Simulation summary

Calculations on a neutral vacant As site ($\mathrm{Va_{As}}$) (5-fold site) in InIr$_{4}$La$_{2}$As$_{3}$ (space group #115) (30-atom host supercell, chemical potentials taken from the elemental phases) with PET-OMat-S (machine-learned potential) yield an energy of formation of 3.04 eV. With PET-OMat-S (machine-learned potential), we obtain for a neutral vacant Pb site ($\mathrm{Va_{Pb}}$) (site 1 of 3) in Pb$_{3}$Mg$_{2}$S$_{3}$Se$_{2}$ (space group #8) (30-atom host supercell, chemical potentials taken from the elemental phases) an energy of formation of 1.86 eV. Calculations on a neutral vacant Se site ($\mathrm{Va_{Se}}$) in ordered PtS$_{0.5}$Se$_{0.5}$ (space group #115) (32-atom host supercell, chemical potentials taken from the elemental phases) with PBEsol yield an energy of formation of 3.58 eV. With PBEsol, we obtain for a neutral N vacancy in ScNiNO (space group Pmmm) (32-atom cell, from the pure elements) an energy of formation of 1.46 eV. With r2SCAN, we obtain for a neutral Cu interstitial defect ($\mathrm{Cu_{i}}$) in ordered In$_{0.2}$Ga$_{0.8}$As$_{0.2}$Sb$_{0.8}$ (space group #8) (30-atom host supercell, chemical potentials taken from the elemental phases) (remark: doubtful) an energy of formation of 1.55 eV. With r²SCAN-L, we obtain for a neutral In-on-Yb antisite ($\mathrm{In_{Yb}}$) in InCu$_{4}$Yb (space group #216) (24-atom host supercell, chemical potentials taken from the elemental phases) (remark: doubtful: it includes the strain energy of another functional's geometry) an energy of formation of 1.73 eV. With r2SCAN, we obtain for a neutral vacant O site ($\mathrm{Va_{O}}$) (next to 2 Bi) in Bi$_{3}$ScBa$_{4}$O$_{12}$ (space group #229) (40-atom host supercell, chemical potentials taken from the elemental phases) an energy of formation of 1.71 eV. With rSCAN, we obtain for a neutral Se-on-C antisite ($\mathrm{Se_{C}}$) in SnZr$_{4}$C$_{2}$Se (space group #187) (32-atom host supercell, chemical potentials taken from the elemental phases) (remark: doubtful: it includes the strain energy of another functional's geometry) an energy of formation of 1.23 eV.